clean Cu(100), surface Cu atom (bonded to 8 Cu, and to C of the adsorbate; 0.1 Å above the adsorbate-free surface's top heavy atom; one of 2 alike) beside the adsorbed product of the step ZnEt2 → ZnEt* + Et*, surface coverage 0.99 nm⁻² by r2SCAN ΔSCF on r2SCAN+rVV10 geometries (remark: its lab check passed, but had no case like this; the product may have lower forms) => E$_B$(Cu 2p3/2) (E$_F$ = 0, calibrated to one experimental line) 932.53 eV, binding energy offset of the copper 2p3/2 photoemission peak from the substrate's own peak -0.27 eV, initial-state term of ΔE$_B$(Cu 2p3/2) relative to the substrate line -0.30 eV, relaxation contribution to the Cu 2p3/2 chemical shift with respect to the substrate peak 0.03 eV
bare Cu2O(111), surface Cu atom (bonded to H and O, and to Si of the adsorbate; 0.7 Å below the adsorbate-free surface's top heavy atom) beside reacted trisilylamine (split into H8NSi3 (on Cu and O) and H (on Cu)), coverage 0.81 per nm² by HSE06 ΔSCF on r2SCAN+rVV10 geometries (remark: its lab check passed, but had no case like this; another termination may be more stable; the surface is metastable, as it has a lower form; its calibration, in a metal, may not carry over; other products may be lower; less sure for a transition metal in a compound) => Cu 2p3/2 core-level binding energy (CLBE, from the surface's pre-adsorption vacuum level, aligned to one measured peak) 938.16 eV